Task: estimate the DFT-r2SCAN result for WRhIr₂ (Ama2).
Answer: small-sphere absorption in water over the 400–700 nm range 5.9 μm²/μm³ and small-sphere absorption in water over the 700–1350 nm range 3.3 μm²/μm³

Task: estimate the DFT-r2SCAN result for Rh₄Pt₃Zn (C2/m).
Answer: small-sphere absorption in water over the 400–700 nm range 9.9 μm²/μm³ and small-sphere absorption in water over the 700–1350 nm range 1.9 μm²/μm³

Q: What does DFT-r2SCAN give for Pt9Sn2Bi (P4/mmm)?
A: The small-sphere absorption in water over the 400–700 nm range is 8.7 μm²/μm³ and the small-sphere absorption in water over the 700–1350 nm range is 2.3 μm²/μm³.

Q: What does DFT-r2SCAN give for Fe₂MnGe (Fm3̄m)?
A: The small-sphere absorption in water over the 400–700 nm range is 14 μm²/μm³ and the small-sphere absorption in water over the 700–1350 nm range is 4.0 μm²/μm³.

Task: estimate the DFT-r2SCAN result for Mg8PdAg2 (C2/m).
Answer: small-sphere absorption in water over the 400–700 nm range 12 μm²/μm³ and small-sphere absorption in water over the 700–1350 nm range 3.5 μm²/μm³

Q: What does r²SCAN+rVV10 give for Sr2Ni2Cu (R-3m)?
A: The small-sphere absorption in water over the 400–700 nm range is 32 μm²/μm³ and the small-sphere absorption in water over the 700–1350 nm range is 11 μm²/μm³.

Task: estimate the DFT-r2SCAN result for SrPt₃ZnB (P6/mmm).
Answer: small-sphere absorption in water over the 400–700 nm range 20 μm²/μm³ and small-sphere absorption in water over the 700–1350 nm range 5.5 μm²/μm³

Task: estimate the DFT-r2SCAN result for TaZn₂In (P4/mmm).
Answer: small-sphere absorption in water over the 400–700 nm range 12 μm²/μm³ and small-sphere absorption in water over the 700–1350 nm range 7.3 μm²/μm³

Q: What does r²SCAN+rVV10 give for AgAu₂GeSe₄ (I222)?
A: The small-sphere absorption in water over the 400–700 nm range is 7.3 μm²/μm³ and the small-sphere absorption in water over the 700–1350 nm range is 6.1 μm²/μm³.

Task: estimate the DFT-r2SCAN result for AgMnSe2 (P-3m1).
Answer: small-sphere absorption in water over the 400–700 nm range 14 μm²/μm³ and small-sphere absorption in water over the 700–1350 nm range 17 μm²/μm³

Task: estimate the DFT-r2SCAN result for CaLaPtCu (F4̄3m).
Answer: small-sphere absorption in water over the 400–700 nm range 21 μm²/μm³ and small-sphere absorption in water over the 700–1350 nm range 11 μm²/μm³

Q: What does DFT-r2SCAN give for Sc₄GePTe₂ (P2/m)?
A: The small-sphere absorption in water over the 400–700 nm range is 13 μm²/μm³ and the small-sphere absorption in water over the 700–1350 nm range is 4.9 μm²/μm³.

Q: What does DFT-r2SCAN give for Y3RuIn3Si2 (P-62m)?
A: The small-sphere absorption in water over the 400–700 nm range is 9.4 μm²/μm³ and the small-sphere absorption in water over the 700–1350 nm range is 3.9 μm²/μm³.

Q: What does DFT-r2SCAN give for Ca₂Pt₃Ge₄ (Cmce)?
A: The small-sphere absorption in water over the 400–700 nm range is 20 μm²/μm³ and the small-sphere absorption in water over the 700–1350 nm range is 5.3 μm²/μm³.

Q: What does r²SCAN+rVV10 give for LaY₂ScSb₄ (P2/m)?
A: The small-sphere absorption in water over the 400–700 nm range is 13 μm²/μm³ and the small-sphere absorption in water over the 700–1350 nm range is 4.7 μm²/μm³.

Q: What does DFT-r2SCAN give for Y₆Ru₅Pd (Immm)?
A: The small-sphere absorption in water over the 400–700 nm range is 20 μm²/μm³ and the small-sphere absorption in water over the 700–1350 nm range is 7.0 μm²/μm³.